First-principles data

At the r2SCAN meta-GGA level, Y₃Pd₃InAl₂ (Amm2, orthorhombic) shows an absorption cross section per unit volume of a small sphere in water from 400 to 700 nm of 18 μm²/μm³ and an absorption cross section per unit volume of a small sphere in water from 700 to 1350 nm of 7.2 μm²/μm³.